Calculated properties

## La3Ni2Sn2 [Immm]
r2SCAN results
Sn 5s orbital occupancy per atom: 1.3
occupied Sn 5s band centre relative to E_F: -7.31 eV
Sn 5p orbital occupancy per atom: 3.0
occupied Sn 5p band centre relative to E_F: -1.88 eV

## La5Mg4Sn [P4/mmm]
r2SCAN results
Sn 5p orbital occupancy per atom: 2.8
occupied Sn 5p band centre relative to E_F: -1.86 eV

## Mg6Ir2Pd [P-3m1]
r2SCAN results
Ir 5d orbital occupancy per atom: 8.8
occupied Ir 5d band centre relative to E_F: -2.21 eV
Pd 4d orbital occupancy per atom: 9.7
occupied Pd 4d band centre relative to E_F: -3.36 eV

## CaLaCuSi3 [Fmmm]
r2SCAN results
Si 3p orbital occupancy per atom: 3.2
occupied Si 3p band centre relative to E_F: -3.09 eV

## ScIr2Al2 [P4/mbm]
r2SCAN results
Sc 3d orbital occupancy per atom: 1.8
occupied Sc 3d band centre relative to E_F: -2.38 eV
Ir 5d orbital occupancy per atom: 8.2
occupied Ir 5d band centre relative to E_F: -3.21 eV
Al 3p orbital occupancy per atom: 2.2
occupied Al 3p band centre relative to E_F: -4.42 eV

## HgInAlTe2Se2 [P1]
r2SCAN+rVV10 results
Te 5s orbital occupancy per atom: 1.7
VBM-referenced center of mass of the occupied Te 5s partial DOS: -10.77 eV
Te 5p orbital occupancy per atom: 4.4
VBM-referenced center of mass of the occupied Te 5p partial DOS: -2.15 eV
Se 4p orbital occupancy per atom: 4.7
VBM-referenced center of mass of the occupied Se 4p partial DOS: -2.59 eV

## AgScTe2 [P2/m]
r2SCAN+rVV10 results
Te 5p orbital occupancy per atom: 4.7
VBM-referenced center of mass of the occupied Te 5p partial DOS: -2.80 eV

## P4ON6 [Pnnm]
r2SCAN results
P 3p orbital occupancy per atom: 1.4
VBM-referenced center of mass of the occupied P 3p partial DOS: -6.91 eV
O 2p orbital occupancy per atom: 4.7
VBM-referenced center of mass of the occupied O 2p partial DOS: -4.90 eV
N 2p orbital occupancy per atom: 4.3
VBM-referenced center of mass of the occupied N 2p partial DOS: -3.58 eV

## MgH10As4O16 [P-1]
r2SCAN+rVV10 results
H 1s orbital occupancy per atom: 0.3
VBM-referenced center of mass of the occupied H 1s partial DOS: -6.43 eV
As 4s orbital occupancy per atom: 0.6
VBM-referenced center of mass of the occupied As 4s partial DOS: -8.91 eV
As 4p orbital occupancy per atom: 1.2
VBM-referenced center of mass of the occupied As 4p partial DOS: -4.76 eV

## CsHgBr2F [P2_1/m]
r2SCAN+rVV10 results
Cs 5p orbital occupancy per atom: 6.0
VBM-referenced center of mass of the occupied Cs 5p partial DOS: -6.28 eV
Hg 5d orbital occupancy per atom: 9.9
VBM-referenced center of mass of the occupied Hg 5d partial DOS: -5.45 eV
Br 4p orbital occupancy per atom: 5.6
VBM-referenced center of mass of the occupied Br 4p partial DOS: -1.38 eV

## BaAg2ZnIn [Imm2]
r2SCAN results
In 5s orbital occupancy per atom: 1.6
occupied In 5s band centre relative to E_F: -5.28 eV
In 5p orbital occupancy per atom: 2.9
occupied In 5p band centre relative to E_F: -2.15 eV

## NbFeRuGa [F-43m]
r2SCAN results
Nb 4d orbital occupancy per atom: 4.1
VBM-referenced center of mass of the occupied Nb 4d partial DOS: -3.46 eV
Fe 3d orbital occupancy per atom: 6.9
VBM-referenced center of mass of the occupied Fe 3d partial DOS: -1.91 eV
Ru 4d orbital occupancy per atom: 7.4
VBM-referenced center of mass of the occupied Ru 4d partial DOS: -3.14 eV

## Sr2Ag3AuIn4 [P-4m2]
r2SCAN results
Ag 4d orbital occupancy per atom: 9.8
occupied Ag 4d band centre relative to E_F: -5.14 eV
Au 5d orbital occupancy per atom: 9.7
occupied Au 5d band centre relative to E_F: -4.69 eV
In 5s orbital occupancy per atom: 1.4
occupied In 5s band centre relative to E_F: -5.51 eV

## Sc4AgGa3 [P4/mmm]
r2SCAN results
Sc 3d orbital occupancy per atom: 1.9
occupied Sc 3d band centre relative to E_F: -1.90 eV
Ag 4d orbital occupancy per atom: 9.7
occupied Ag 4d band centre relative to E_F: -5.45 eV
Ga 4s orbital occupancy per atom: 1.3
occupied Ga 4s band centre relative to E_F: -6.64 eV

## Rb2MnPdBr6 [Fm-3m]
r2SCAN+U+rVV10 results
Br 4p orbital occupancy per atom: 5.6
VBM-referenced center of mass of the occupied Br 4p partial DOS: -2.04 eV

## SrIn4Ga [Cmcm]
r2SCAN results
In 5s orbital occupancy per atom: 1.3
occupied In 5s band centre relative to E_F: -5.02 eV
In 5p orbital occupancy per atom: 1.9
occupied In 5p band centre relative to E_F: -3.24 eV
Ga 4s orbital occupancy per atom: 1.2
occupied Ga 4s band centre relative to E_F: -6.26 eV

## Pb5(PO4)3I [P63/m]
r2SCAN results
Pb 6s orbital occupancy per atom: 1.9
VBM-referenced center of mass of the occupied Pb 6s partial DOS: -6.20 eV
Pb 6p orbital occupancy per atom: 0.9
VBM-referenced center of mass of the occupied Pb 6p partial DOS: -4.22 eV
P 3p orbital occupancy per atom: 1.0
VBM-referenced center of mass of the occupied P 3p partial DOS: -5.88 eV

## KOsOF4 [C2/m]
r2SCAN results
K 3p orbital occupancy per atom: 6.0
VBM-referenced center of mass of the occupied K 3p partial DOS: -12.18 eV
Os 5d orbital occupancy per atom: 5.1
VBM-referenced center of mass of the occupied Os 5d partial DOS: -4.69 eV
O 2p orbital occupancy per atom: 4.8
VBM-referenced center of mass of the occupied O 2p partial DOS: -4.54 eV

## CaNi3ZnAl [P2/m]
r2SCAN results
Ni 3d orbital occupancy per atom: 9.0
occupied Ni 3d band centre relative to E_F: -1.79 eV
Zn 3d orbital occupancy per atom: 10
occupied Zn 3d band centre relative to E_F: -7.50 eV
Al 3p orbital occupancy per atom: 2.8
occupied Al 3p band centre relative to E_F: -3.48 eV

## MgAl2S4 [I-4]
r2SCAN results
Al 3p orbital occupancy per atom: 1.6
S 3p orbital occupancy per atom: 4.9
VBM-referenced center of mass of the occupied S 3p partial DOS: -1.76 eV

## Cs2RhAgH6 [P-3m1]
r2SCAN results
Cs 5p orbital occupancy per atom: 6.0
VBM-referenced center of mass of the occupied Cs 5p partial DOS: -8.12 eV
Rh 4d orbital occupancy per atom: 8.4
VBM-referenced center of mass of the occupied Rh 4d partial DOS: -1.56 eV
Ag 4d orbital occupancy per atom: 9.9
VBM-referenced center of mass of the occupied Ag 4d partial DOS: -2.65 eV

## GaTi5S8 [Cm]
r2SCAN results
Ga 4s orbital occupancy per atom: 1.8
occupied Ga 4s band centre relative to E_F: -4.62 eV
Ga 4p orbital occupancy per atom: 1.0
Ti 3d orbital occupancy per atom: 2.8
occupied Ti 3d band centre relative to E_F: -3.10 eV
S 3p orbital occupancy per atom: 4.6

## Na4NiPoO6 [P-1]
r2SCAN+U results
Ni 3d orbital occupancy per atom: 8.2
VBM-referenced center of mass of the occupied Ni 3d partial DOS: -2.49 eV
Po 6p orbital occupancy per atom: 1.4
VBM-referenced center of mass of the occupied Po 6p partial DOS: -4.68 eV
O 2p orbital occupancy per atom: 5.1
VBM-referenced center of mass of the occupied O 2p partial DOS: -2.08 eV

## Sr2RhPt3Zn4 [P-4m2]
r2SCAN results
Rh 4d orbital occupancy per atom: 8.8
occupied Rh 4d band centre relative to E_F: -1.64 eV
Pt 5d orbital occupancy per atom: 9.4
occupied Pt 5d band centre relative to E_F: -2.97 eV
Zn 3d orbital occupancy per atom: 10
occupied Zn 3d band centre relative to E_F: -7.08 eV